compound, case, theory, remark, result
monoclinic HfO2 with a fluorinated (001) face carrying bridging fluorine at an areal density of 7.6 nm⁻², "Si atom (in Cl3Si; bonded to 3 Cl, and to O of the surface) of reacted SiCl4 (split into Cl3Si (on Hf and O) and Cl (on Hf)), coverage 0.95 per nm²", PBEsol ΔSCF on r2SCAN+rVV10 geometries, "its lab check passed, but had no case like this; one of several forms of this termination; the surface is metastable, as it has a lower form; other products may be lower", "core-level Si 2p3/2 binding energy (from the vacuum level of the adsorbate-free surface, calibrated to one measured line) 108.90 eV"
fully H-covered Si(111) (one terminal H per top Si), "surface Si atom (bonded to 3 Si, and to O of the adsorbate; level with the adsorbate-free surface's top heavy atom) beside reacted acetone (turned into C3H7O (with H from the slab, on Si)), coverage 0.87 per nm²", HSE06 ΔSCF on r2SCAN+rVV10 geometries, other products may be lower, "core-level Si 2p3/2 binding energy (from the vacuum level of the adsorbate-free surface, calibrated to one measured line) 104.78 eV; core-level Si 2p3/2 binding-energy shift (relative to the substrate's own line) 0.71 eV"
pristine β-Si3N4(0001), "surface Si atom (bonded to 3 N, and to C of the adsorbate; 0.2 Å below the adsorbate-free surface's top heavy atom) beside intact adsorbed dicobalt hexacarbonyl tert-butylacetylene, coverage 0.67 per nm²", r2SCAN ΔSCF on r2SCAN+rVV10 geometries, "its lab check passed, but had no case like this; the surface is metastable, as it has a lower form; partly dissociated, with a bond stretched by over 18%; at best metastable, as a reacted form is lower; a bond of the surface opens", "core-level Si 2p3/2 binding energy (from the vacuum level of the adsorbate-free surface, calibrated to one measured line) 106.53 eV; core-level Si 2p3/2 binding-energy shift (relative to the substrate's own line) -0.28 eV; initial-state part of the Si 2p3/2 shift (relative to the substrate's own line) -0.12 eV; final-state (screening) part of the Si 2p3/2 shift (relative to the substrate's own line) -0.16 eV"
"Si0.5Ge0.5(100)-(2×1), with one Cl on each dimer atom", "surface Si atom (bonded to Si and 2 Ge, and to C of the adsorbate; 2.0 Å below the adsorbate-free surface's top heavy atom) beside reacted AlEt3 (split into C4H10AlCl (with Cl from the slab, with no bond to the surface) and C2H5 (on Si)), coverage 0.82 per nm²", r2SCAN ΔSCF on r2SCAN+rVV10 geometries, "its lab check passed, but had no case like this; one random arrangement of the alloy; other products may be lower", "core-level Si 2p3/2 binding energy (from the vacuum level of the adsorbate-free surface, calibrated to one measured line) 105.33 eV; core-level Si 2p3/2 binding-energy shift (relative to the substrate's own line) 0.02 eV; initial-state part of the Si 2p3/2 shift (relative to the substrate's own line) -0.19 eV; final-state (screening) part of the Si 2p3/2 shift (relative to the substrate's own line) 0.21 eV"
clean C54-TiSi2(001), "surface Si atom (bonded to Si and 4 Ti, and to C of the adsorbate; 0.1 Å above the adsorbate-free surface's top heavy atom) beside intact adsorbed RuCp2, coverage 0.64 per nm²", r2SCAN ΔSCF on r2SCAN+rVV10 geometries, "its lab check passed, but had no case like this; the thin slab distorts; the surface is metastable, as it has a lower form; partly dissociated, with a bond stretched by over 18%; a bond of the surface opens", "core-level Si 2p3/2 binding energy (from the Fermi level, calibrated to one measured line) 99.26 eV; core-level Si 2p3/2 binding-energy shift (relative to the substrate's own line) 0.29 eV; initial-state part of the Si 2p3/2 shift (relative to the substrate's own line) 0.28 eV; final-state (screening) part of the Si 2p3/2 shift (relative to the substrate's own line) 0.01 eV"
α-cristobalite SiO2(101) with 4.9 Q³ silanols/nm², "Si atom (in C4H13N2O3Si; bonded to O and 2 N, and to O of the surface) of the adsorbed product of the step O-SiH(NMe2)2* + O3 → O-Si(NMe2)2(OOOH)* (earlier: SiH(NMe2)3 binds at O-H and loses NMe2 as HNMe2), coverage 0.61 per nm²", PBEsol ΔSCF on r2SCAN+rVV10 geometries, "its lab check passed, but had no case like this; the product may have lower forms", "core-level Si 2p3/2 binding energy (from the vacuum level of the adsorbate-free surface, calibrated to one measured line) 107.59 eV; core-level Si 2p3/2 binding-energy shift (relative to the substrate's own line) -0.82 eV"
Cu(111) (clean surface), "Si atom (in H3OSi; bonded to 2 H and O, and to 3 Cu of the surface) of reacted SiH3(OH) (split into H3OSi (on Cu) and H (on Cu)), coverage 1.14 per nm²", r2SCAN ΔSCF on r2SCAN+rVV10 geometries, "its lab check passed, but had no case like this; other products may be lower", "core-level Si 2p3/2 binding energy (from the Fermi level, calibrated to one measured line) 100.12 eV"